amorphous HfO2 layer between (001)-oriented TaN electrodes with an added O coverage of 4.8 nm⁻², interface 2; HSE06 (remark: one small model of the interface; this method failed its lab check); E_CBM(oxide) − EF 1.51 eV
a-InGaZnO (In:Ga:Zn = 2:1:3), O atom (bonded to 2 In and 2 Zn; to 3 In and 2 Zn without the defect; 2.82 Å from the defect) at an O vacancy holding one H (charge +1; as H on metal; the missing O was bonded to 1 In and 2 Zn; nearest metals Zn at 2.0 Å, Zn at 2.2 Å, In at 2.5 Å, Zn at 3.0 Å and In at 3.1 Å); r2SCAN (remark: such values missed their lab check; a learned potential made the glass); ¹⁷O QCC (C_Q) -2.55 MHz; asymmetry parameter η of the electric field gradient tensor 0.37
pristine (100) surface of TiN, reaction WOCl4 → WOCl3* + Cl*, 1.16 nm² cell, gas at 10 Pa; transition-state theory on rev-vdW-DF2//r²SCAN+rVV10 (remark: this method missed its lab check on sticking probabilities; the product can fall back, so it assumes a further step that takes 1 s); lg(r_net / s⁻¹) per site, competing pathways excluded, T = 150 °C 0.2; lg(r_net / s⁻¹) per site, competing pathways excluded, T = 250 °C 0.2; lg(r_net / s⁻¹) per site, competing pathways excluded, T = 350 °C 0.2; lg(r_net / s⁻¹) per site, competing pathways excluded, T = 450 °C 0.2
(100) HfF4 surface, reaction HfI* + 3 F* → Hf vacancy + HfF3I(g) at a top Hf atom (originally bonded to 6 F), 1.52 nm² cell; RPBE//r²SCAN+rVV10 (remark: not checked against measurements); E_des(etch product) 0.56 eV
bare Ru(0001), reaction Ti(NMe2)4 → C8H23N4Ti* + H* (by C-H scission; Ti(NMe2)4 = tetrakis(dimethylamido)titanium) at a full inhibitor layer of aniline (bound by aniline → C6H6N* + ½ H2; 1.9 per nm²), 1.57 nm² cell, gas at 10 Pa; transition-state theory on rev-vdW-DF2//r²SCAN+rVV10 (remark: not checked against measurements; with estimated vibrations); Arrhenius activation energy for reaction from the adsorbed state (250 °C) 0.52 eV; log k (base 10, k in s⁻¹) for the surface reaction from the adsorbed state at 250 °C 3.1; log kb (base 10, backward reaction, s⁻¹) at 250 °C 6.3; decadic logarithm of the reaction probability per incident molecule at 250 °C -9.0
the hcp Ru(0001) / C2/m Al8Mo3(010) junction, listed from the bottom up, matched at 14:1 surface cells, strained by up to 2.4%, each crystal's close-packed rows turned from the last one's by 9°; RPBE (remark: the same calculation in r2SCAN missed its lab check; an idealized interface); work of adhesion between the lower Ru and the upper Al8Mo3 3.54 J m-2
amorphous In-Ga-Zn oxide (In:Ga:Zn = 1:1:4), Zn atom (bonded to 4 O; 3.27 Å from the defect) at an O vacancy holding one H (charge +1; as H on metal; the missing O was bonded to 1 Ga and 2 Zn; nearest metals Zn at 1.9 Å, Ga at 1.9 Å, Zn at 2.3 Å, Zn at 3.5 Å and In at 3.6 Å); r2SCAN (remark: such values missed their lab check; a learned potential made the glass; the sign means little, as η is near 1); ⁶⁷Zn quadrupole coupling constant (C_Q) 11.9 MHz; asymmetry parameter η of the electric field gradient tensor 0.96
F interstitial in amorphous Ga-Zn-O (Ga:Zn = 1:2), at a site where it rests at charge -1 as a fluoride ion, with F bonded to Ga at 1.95 Å, Zn at 2.32 Å, Zn at 2.35 Å, Fermi level at the conduction band minimum, against ½F2; r2SCAN (remark: a learned potential made the glass; not checked against measurements; one site in one model); E^f (q = -1) -3.04 eV
β-Si3N4(0001) with 6.0 NH2/nm² and 6.0 NH/nm², band of the Si-Cl stretch of Cl bonded to Si (mixed with the torsion of NH2 bonded to Si; skeletal bend at Si bonded to two C, Cl and N; one mode per cell) at the reacting site after the step N-H* + SiMe3Cl → N-SiMe2Cl* + CH4, 1.5 nm² cell; rev-vdW-DF2 (remark: the product may have lower forms); mean internuclear distance r of the bonds taking part in the stretch 2.122 Å
gaseous RuBr(CO)2, name: bromodicarbonylruthenium; ωB97M-V//ωB97X-D3(BJ); spin multiplicity of the lowest electronic state 2
interfacial Si in the Cu(111)/Si3N4(0001) coincidence interface (beta polymorph of Si3N4), substituting on the most open Cu site, one solute atom per 0.50 nm², matched at 9:1 surface cells, rotated by 0°, Si3N4 strained by -0.3% and -0.3%; r2SCAN (remark: not checked against measurements; an idealized interface, with no sites tried inside the Si3N4); solute segregation energy, referenced to a substitutional site in bulk Cu (negative values favour segregation) -0.14 eV
a-TiO2 with an OH site density of 4.1 sites/nm², reaction O-H* + Ti(NMe2)4 → O-Ti(NMe2)3* + HNMe2 (Ti(NMe2)4 = tetrakis(dimethylamido)titanium) at a full inhibitor layer of bis(dimethylamino)dimethylsilane (bound by SiMe2(NMe2)2 + H* → SiC4H12N* + C2H7N; 2.0 per nm²), 1.46 nm² cell, gas at 10 Pa; transition-state theory on optB88-vdW//r²SCAN+rVV10 (remark: not checked against measurements; one patch of a glass that a learned potential made; with estimated vibrations); lg(r_net / s⁻¹) per site, competing pathways excluded, T = 150 °C 1.0; lg(r_net / s⁻¹) per site, competing pathways excluded, T = 250 °C -0.4; lg(r_net / s⁻¹) per site, competing pathways excluded, T = 350 °C -1.3
Ir(CH2CHCH2)3 adsorbed on Ir(211); r²SCAN+rVV10//rev-vdW-DF2 (remark: the same calculation in rev-vdW-DF2 missed its lab check); E_ads (negative if bound) -6.32 eV; formation energy relative to Ir(s), CH4(g) and H2(g) 5.51 eV
dinickel silicide (Pnma); LAK (remark: not checked against measurements); ballistic-limit conductance per cross-sectional area, current crossing the (001) plane 0.592 ×10¹⁵ S/m²; ballistic-limit conductance per cross-sectional area, current crossing the (100) plane 0.663 ×10¹⁵ S/m²; ballistic-limit conductance per cross-sectional area, current crossing the (010) plane 0.624 ×10¹⁵ S/m²; ballistic-limit conductance per cross-sectional area, current crossing the (110) plane 0.658 ×10¹⁵ S/m²; ballistic-limit conductance per cross-sectional area, current crossing the (101) plane 0.667 ×10¹⁵ S/m²; ballistic-limit conductance per cross-sectional area, current crossing the (011) plane 0.621 ×10¹⁵ S/m²
SiO2/Si(110) interface, O atom (bonded to 2 Si at 1.58 to 1.80 Å with an angle of 132°; 0.0 Å from the defect's centre; 5.8 Å into the amorphous SiO2 from the interface) at an O dangling bond (backed by one Si) (charge -1; 5.8 Å into the amorphous SiO2 from the interface) in a stack; r²SCAN ΔSCF on HSE06 geometries (remark: atoms' shifts narrowly missed their lab check; one small model of the interface; atoms move off their sites); O 1s XPS peak shift toward higher binding energy from the average position inside the amorphous SiO2 before the defect is introduced -2.51 eV
two-atom system of uncharged H and Ca in free space, lowest electronic state found, positive if the Ca end is positive; scalar-relativistic r²SCAN; electric dipole moment μ(r = 0.05 Å) 0.41 D; electric dipole moment μ(r = 0.07 Å) 0.62 D; electric dipole moment μ(r = 0.1 Å) 0.73 D; electric dipole moment μ(r = 0.125 Å) 0.44 D; electric dipole moment μ(r = 0.15 Å) 0.90 D; electric dipole moment μ(r = 0.2 Å) 0.82 D
LuNi2 Laves phase, r2SCAN structure; r²SCAN + Boltzmann transport with a constant mean free path (remark: this method missed its lab check; the bands' parts of the mean Hall coefficient nearly cancel, so unequal scattering could change even its sign); Hall carrier density at 295 K from the absolute value of the average Hall coefficient 5.44 ×10²² cm⁻³; μH(295 K) per nm of mean free path 0.747 cm² V⁻¹ s⁻¹
the Σ39 (752)[-111] symmetric tilt grain boundary in bcc Ta; r2SCAN; site-to-nucleus distance of the largest interstitial site 2.05 Å
surface decomposition of WO2I2* to WO2I* + I* on the Si termination of tetragonal-phase WSi2(112); RPBE//rev-vdW-DF2 (remark: the saddle is mainly another motion than the bond's breaking); transition-state level on the energy profile, with the gas-phase reactant as zero -1.21 eV
wurtzite Al0.75Sc0.25N(0001) thin-film capacitor with its top and bottom W(110) electrodes shorted together, 8 cation planes thick, ordered alloy with zigzag chains of the rarer cation, bcc W strained to fit the film, abrupt single-domain model; r²SCAN+rVV10 (remark: not checked against measurements; the electrode is strained by up to 6.7%); out-of-plane electric field in the film (negative when opposite to the polarization) 5.1 MV/cm
gaseous V(OMe)3, name: trimethoxovanadium; binary-encounter-Bethe (BEB) theory on Hartree-Fock orbitals with an ωB97M-V threshold (remark: not checked against measurements; Hartree-Fock's electronic state may differ from DFT's); total electron impact ionisation cross-section at 50 eV 14.4 Å²; total electron impact ionisation cross-section at 70 eV 15.8 Å²; total electron impact ionisation cross-section at 100 eV 16.0 Å²; total electron impact ionisation cross-section at 200 eV 13.4 Å²; total electron impact ionisation cross-section at 500 eV 8.26 Å²; total electron impact ionisation cross-section at 1000 eV 5.11 Å²
two-atom system of uncharged Sc and Sb in free space, lowest electronic state found, relative to the separate atoms; scalar-relativistic PBE0 (remark: not checked against measurements); potential energy of interaction with the atoms 1.2 Å apart 77.43 eV; potential energy of interaction with the atoms 1.3 Å apart 52.17 eV; potential energy of interaction with the atoms 1.4 Å apart 34.96 eV; potential energy of interaction with the atoms 1.5 Å apart 23.56 eV; potential energy of interaction with the atoms 1.6 Å apart 15.72 eV; potential energy of interaction with the atoms 1.8 Å apart 6.097 eV
gas-phase reaction Al(CH3)3 + SiCl(OSiH3)3 → Al(CH3)2Cl + Si(CH3)(OSiH3)3, second reactant: a molecular model of a chloride; surface modeled: silica; r²SCAN-D4//ωB97X-D3(BJ) (remark: not checked against measurements); enthalpic barrier at 298 K from infinitely separated reactants along the singlet reaction path 61.3 kJ/mol
substitutional chlorine impurity (Cl_O) in amorphous In-Ga-Zn-O of composition In:Ga:Zn = 1:3:2, at an O site originally bonded to Ga at 1.85 Å, In at 2.09 Å, In at 2.09 Å, Fermi level at the conduction band minimum, against ½Cl2 and ½O2; DD-PBE0 (remark: a learned potential made the glass; not checked against measurements; one site in one model); E^f (q = +1) 3.13 eV; E^f (q = -1) 2.85 eV
low-density a-InGaZnO4 (ρ = 5.53 g/cm³), In atom (neighbours O at 2.06, 2.08, 2.10, 2.21 and 2.40 Å; nearest metal Ga at 3.00 Å; 4.39 Å from the defect) at an O vacancy holding one H (charge 0; as H on metal; the missing O was bonded to 2 In and 1 Ga; nearest metals In at 1.9 Å, Ga at 2.0 Å, In at 2.2 Å, Zn at 3.9 Å and Zn at 3.9 Å); HSE06 on r²SCAN geometries (remark: a learned potential made the glass; this form is never the stable one in HSE06); s contribution to the local spin moment in the PAW sphere 0.004 electrons; p-orbital spin population in the atom's PAW sphere -0.001 electrons; spin-up minus spin-down d occupation in the atom's PAW sphere 0.001 electrons
tungsten monocarbide (P-6m2), B randomly substituted for C, 11.8 per 100 lattice sites, or 24% of the C sites, atoms at rest, averaged over directions; LDA + Kubo-Greenwood on PBEsol geometries (remark: not checked against measurements; the extrapolation to zero broadening is over 20% unsure); ρ_res 29.1 μΩ-cm; specific residual resistivity of the defects ρ0/c 2.5 μΩ cm per % of sites
ion-pair production in the gas phase (e + BBr3 → BBr2⁺ + Br⁻ + e); PBE0-D3(BJ)//ωB97X-D3(BJ) (remark: not checked against measurements); thermodynamic threshold (T = 0 K) 8.15 eV
4H-carborundum, complex formed by a vanadium-for-silicon substitution and a chlorine-for-carbon substitution, 4H polytype, charge -1, Cs symmetry, atom: the defect's Cl, with 3 Si and 1 V as neighbours; PBEsol at r²SCAN's lattice; Einstein wavenumber ν̃_E in the stiffest direction with the remaining atoms held fixed 284 cm^-1
reaction Ni(dmap)2(g) + 2 SiH3CH3(g) → NiSi2(s) + 2 CH3CHCHN(CH3)CH3(g) + 2 CO(g) + 7 H2(g), dmap: 1-dimethylamino-2-propoxide; ωB97M-V with measured sublimation enthalpies and rev-vdW-DF2's formation energy of the solid (remark: this method missed its lab check); ΔHr at 298 K 2.76 eV
CH3CCHC(CH2)O* dissociation into CH3CCHCCH2* + O* on ScSi(010) (Sc/Si termination, c < a < b setting); RPBE//rev-vdW-DF2 (remark: not checked against measurements; the program warned about an electronic state); ΔEr (each adsorbed species calculated separately) -0.23 eV
wolfram (Im-3m), freestanding 3.02 nm thick membrane with (111) surface orientation, made, 33 atomic layers, 300 K, current along [1-21]; r2SCAN (remark: not checked against measurements); width-normalised ballistic conductance for a chemical potential shift of -0.2 eV 16.9 G₀/nm; width-normalised ballistic conductance for a chemical potential shift of -0.1 eV 17.5 G₀/nm; width-normalised ballistic conductance for a chemical potential shift of +0.1 eV 16.2 G₀/nm; width-normalised ballistic conductance for a chemical potential shift of +0.2 eV 17.0 G₀/nm
two-atom system of uncharged Co and Rb in free space, lowest electronic state found, spin-unrestricted; scalar-relativistic r²SCAN; mean-square total spin ⟨S²⟩ at a distance of 1.2 Å 0.00; mean-square total spin ⟨S²⟩ at a distance of 1.3 Å 0.00; mean-square total spin ⟨S²⟩ at a distance of 1.4 Å 0.00; mean-square total spin ⟨S²⟩ at a distance of 1.5 Å 0.00; mean-square total spin ⟨S²⟩ at a distance of 1.6 Å 0.00; mean-square total spin ⟨S²⟩ at a distance of 1.8 Å 2.04